Calculated properties

initially bare NiSi(010) surface (Pnma, shortest axis b) at an adsorbed I coverage of 7.1 nm⁻², reaction 1/2 I2(g) → I(surface), cell area 1.13 nm² by rev-vdW-DF2//r²SCAN+rVV10 (remark: not checked against measurements; a rebuilt layer, which a real surface needn't reach; the starting surface has a lower form) -> mean energy of reaction for building up this coverage from zero -1.44 eV, mean ΔE_rxn from 3.5 nm⁻² up to this coverage -1.33 eV
5-layer stack of BN in Ab Bc Cb Bc Ca stacking, stacking listed bottom to top, anions in uppercase by optB86b-vdW (remark: not checked against measurements) -> lattice parameter fixed to that of the isolated monolayer 2.510 angstrom, Eb per interface 25.45 meV Å⁻², electrostatic potential difference (vacuum above minus vacuum below) 286.5 mV, out-of-plane 2D polarization (positive upward) 2.537 pC/m
amorphous In-Ga-Zn-O (In:Ga:Zn = 4:2:3), O atom (neighbours Ga at 1.89 Å (which has 5 O), In at 2.08 Å (6 O), In at 2.12 Å (6 O); 2.73 Å from the defect) at interstitial H (charge -1; as H on metal; nearest metals In at 1.7 Å, In at 2.4 Å, In at 3.1 Å, Zn at 3.3 Å and Zn at 3.6 Å) by r²SCAN (remark: not checked against measurements; a learned potential made the glass; usually not the lowest form at this charge; without the cell's charged background, about 0.2 eV higher per unit of positive charge; with the core hole its sign may differ) -> initial-state chemical shift of the O 1s binding energy from its mean in the defect-free film -0.15 eV, initial-state O 1s core-level binding energy shift relative to the same atom in the defect-free structure -0.69 eV
β-Si3N4(0001) with 6.0 NH2 and 6.0 NH per nm², band of the bend of NH bonded to two Si (the higher in wavenumber of 2 such; one mode per cell) at the reacting site before the step N-H* + SiMe2(NMe2)2 → N-SiMe2(NMe2)* + HNMe2, 1.5 nm² cell by GGA-PBEsol (remark: such values missed their lab check in r2SCAN+rVV10) -> ν̃_harm 1186 cm-1
gaseous AlH2(OH2), name: aquadihydridoaluminium by r²SCAN-D4//ωB97X-D3(BJ) (remark: not checked against measurements) -> vertical ionization energy 6.87 eV, adiabatic ionisation potential (AIP) 5.75 eV, electron affinity (adiabatic, anion in loosely held pieces) 0.77 eV, vertical photodetachment energy of the anion (loosely associated fragments) 1.73 eV
the gas-phase dissociative electron attachment e⁻ + CuCl(vtms) → Cu(vtms) + Cl⁻, vtms: vinyltrimethylsilane by ωB97M-V//ωB97X-D3(BJ) (remark: not checked against measurements) -> 0 K thermochemical limit for the reaction 1.58 eV
amorphous In-Ga-Zn-O (In:Ga:Zn = 3:2:1), In atom (neighbours O at 2.16, 2.17, 2.18, 2.20, 2.22 and 2.31 Å; nearest metal Zn at 3.20 Å; 4.37 Å from the defect) at an O vacancy (charge +1; the missing O was bonded to 2 In and 1 Ga; nearest metals In at 1.8 Å, In at 2.1 Å, Ga at 2.3 Å, In at 3.0 Å and Ga at 3.4 Å) by r²SCAN (remark: not checked against measurements; a learned potential made the glass; it may ionize in a larger cell; this method's Ga and In couplings were 30 to 70% too small in two measured radicals; the isotropic part lacks core polarization; this form is never the stable one in HSE06) -> ¹¹⁵In Fermi contact hyperfine coupling 92.7 MHz, smallest-magnitude principal value of the ¹¹⁵In hyperfine tensor 92.2 MHz, ¹¹⁵In A-tensor principal value (middle by absolute value) 92.5 MHz, principal hyperfine parameter Aii of ¹¹⁵In (largest in magnitude) 93.5 MHz
gaseous PdBr2, name: palladium dibromide by ωB97M-V//ωB97X-D3(BJ) -> ground-state 2S + 1 value 1
ZnO, Ta_Zn by DD-RSH-CAM (remark: this charge state isn't settled) -> shortest Ta–O bond length, q = +3 1.85 angstrom, Ta off-site displacement, q = +3 0.04 angstrom
Sc-substituted Pbca ZrO2 (antipolar orthorhombic), Sc/(all cations) = 6.25%, compensating O vacancy site fraction = 1.56%, -1% biaxial strain relative to the polar phase's (111) plane, lowest-energy orientation for this phase, one Zr30Sc2O63 SQS cell by r²SCAN+rVV10 (remark: not checked against measurements) -> theoretical energy band gap (counting any defect levels) 3.8 eV
AlN(10-10)-supported W_6 cluster (bare support), unreacted on the surface by r²SCAN+rVV10 (remark: this method missed its lab check; a larger cell may hold a lower, longer shape; the flat form isn't level) -> energy of the heaped or upright form less the flat-lying form 0.55 eV
formation of CpNiH and AlH2(CH2CHCH2) from CpNi(allyl) and AlH3 by gas-phase ligand exchange by ωB97X-D3(BJ) -> transition-state entropy at 298 K and 1 bar (relative to the separated reactants, triplet path, step 1 of 2) -139.1 J/(mol K), zero-point contribution to the transition-state enthalpy (relative to the separated reactants, triplet path, step 1 of 2) 7.5 kJ/mol